Calculated properties

Compound	Symmetry	Case	Theory	Result
famatinite (Cu3SbS4)	-	(102) facet	DFT-r2SCAN	surface energy 0.32 J/m²
barium magnesium antimonide BaMgSb	P4/nmm, tetragonal	(112) facet	DFT-r2SCAN	work function 2.57 eV